Simulation summary

Within HSE06 + spin-orbit coupling, the Al0.875In0.125N/Al0.6875In0.3125N heterojunction (substrate: Mg0.0625Zn0.9375O(0001)) is found to have a conduction band offset E_c(Al0.6875In0.3125N) − E_c(Al0.875In0.125N) of -0.835 eV, a calculated bandgap of Al0.875In0.125N of 4.147 eV and a calculated bandgap of Al0.6875In0.3125N of 2.948 eV.
Within HSE06 + spin-orbit coupling, the AlSb0.8125P0.1875/InAs heterojunction (substrate: GaSb(001)) is found to have a conduction band offset E_c(InAs) − E_c(AlSb0.8125P0.1875) of -1.155 eV, a valence band offset E_v(AlSb0.8125P0.1875) − E_v(InAs) of 0.110 eV, a calculated bandgap of AlSb0.8125P0.1875 of 1.307 eV and a calculated bandgap of InAs of 0.263 eV.
the Ge0.71875Si0.28125/Ge heterojunction (substrate: Ge(110)) was studied in HSE06 + spin-orbit coupling, where its conduction band offset E_c(Ge) − E_c(Ge0.71875Si0.28125) equals 0.027 eV, its valence band offset E_v(Ge0.71875Si0.28125) − E_v(Ge) equals -0.189 eV, its calculated bandgap of Ge0.71875Si0.28125 equals 0.878 eV and its calculated bandgap of Ge equals 0.716 eV.
Within HSE06 + spin-orbit coupling, the Ga0.3125In0.6875P/In0.75Al0.25As0.25P0.75 heterojunction (substrate: GaAs(001)) is found to have a conduction band offset E_c(In0.75Al0.25As0.25P0.75) − E_c(Ga0.3125In0.6875P) of 0.096 eV, a valence band offset E_v(Ga0.3125In0.6875P) − E_v(In0.75Al0.25As0.25P0.75) of -0.073 eV, a calculated bandgap of Ga0.3125In0.6875P of 1.670 eV and a calculated bandgap of In0.75Al0.25As0.25P0.75 of 1.694 eV.